Computed values

Compound & System & Functional & Remark & Result \\
\hline
V_O in a-In-Ga-Zn-O (In:Ga:Zn = 1:1:2) & 162-atom sample no. 7 & HISS & a learned potential made the glass; not checked against measurements; corrected for the glass's own relaxation & long-range migration barrier from the deepest site (charge +2) 1.44 eV \\
oxygen vacancy in amorphous gallium–zinc oxide (Ga:Zn atomic ratio 5:1) & 174-atom sample no. 2 & HISS & a learned potential made the glass; not checked against measurements & long-range migration barrier from the deepest site (charge +2) 2.08 eV \\
V_O in a-In-Ga-Zn-O (In:Ga:Zn = 2:1:1) & 171-atom sample no. 6 & DD-PBE0 & a learned potential made the glass; not checked against measurements & long-range migration barrier from the deepest site (charge +2) 1.17 eV \\
interstitial H in a non-crystalline In-Ga-Zn mixed oxide (In:Ga:Zn = 3:1:1 by moles of metal) & mean over samples & r²SCAN & a learned potential made the glass; the activation energy is too high, to judge by measurements & long-range migration barrier from the deepest site (charge +1) 1.35 eV \\
an O vacancy in amorphous Ga-Zn oxide (Ga:Zn = 1:1) & 162-atom sample no. 7 & r²SCAN & a learned potential made the glass; not checked against measurements & long-range migration barrier from the deepest site (charge +2) 1.69 eV \\
interstitial hydrogen in amorphous indium zinc oxide (In:Zn = 5:1) & 174-atom sample no. 3 & DD-PBE0 & a learned potential made the glass; the activation energy is too high, to judge by measurements; corrected for the glass's own relaxation & long-range migration barrier from the deepest site (charge +1) 1.18 eV \\
V_O in a-In-Ga-Zn-O (In:Ga:Zn = 3:2:1) & 174-atom sample no. 5 & HSE06 (relaxed in HSE06) & a learned potential made the glass; not checked against measurements & long-range migration barrier from the deepest site (charge +2) 1.31 eV \\
oxygen vacancy in amorphous gallium–zinc oxide (Ga:Zn atomic ratio 1:5) & 150-atom sample no. 4 & HISS & a learned potential made the glass; not checked against measurements; the highest saddle's energy is only estimated & long-range migration barrier from the deepest site (charge +2) 1.69 eV \\
missing oxygen atom in the amorphous Ga2O3 network & 180-atom sample no. 3 & DD-PBE0 & a learned potential made the glass; not checked against measurements & long-range migration barrier from the deepest site (charge +2) 1.59 eV \\
V_O in a-In-Ga-Zn-O (In:Ga:Zn = 2:1:2) & 161-atom sample no. 6 & DD-PBE0 & a learned potential made the glass; not checked against measurements; the highest saddle's energy is only estimated; corrected for the glass's own relaxation & long-range migration barrier from the deepest site (charge +2) 1.66 eV \\
an O vacancy in amorphous In-Ga oxide (In:Ga = 2:1) & 180-atom sample no. 3 & HSE06 & a learned potential made the glass; not checked against measurements & long-range migration barrier from the deepest site (charge +2) 1.34 eV \\
oxygen vacancy in amorphous indium–gallium oxide (In:Ga atomic ratio 3:1) & 180-atom sample no. 2 & DD-PBE0 & a learned potential made the glass; not checked against measurements & long-range migration barrier from the deepest site (charge +2) 1.76 eV \\
interstitial H in amorphous In-Ga-Zn oxide (In:Ga:Zn = 1:2:1) & 171-atom sample no. 6 & DD-PBE0 & a learned potential made the glass; the activation energy is too high, to judge by measurements & long-range migration barrier from the deepest site (charge +1) 1.36 eV \\
interstitial hydrogen in low-density amorphous InGaZnO4 (4.75 g/cm³) & 168-atom sample no. 1 & HSE06 & a learned potential made the glass; the activation energy is too high, to judge by measurements & long-range migration barrier from the deepest site (charge +1) 1.21 eV \\
interstitial H in a non-crystalline In-Ga-Zn mixed oxide (In:Ga:Zn = 2:3:1 by moles of metal) & 174-atom sample no. 2 & DD-PBE0 & a learned potential made the glass; the activation energy is too high, to judge by measurements & long-range migration barrier from the deepest site (charge +1) 1.48 eV \\
interstitial H in amorphous Ga-Zn oxide (Ga:Zn = 1:2) & 156-atom sample no. 4 & DD-PBE0 & a learned potential made the glass; the activation energy is too high, to judge by measurements & long-range migration barrier from the deepest site (charge +1) 1.46 eV \\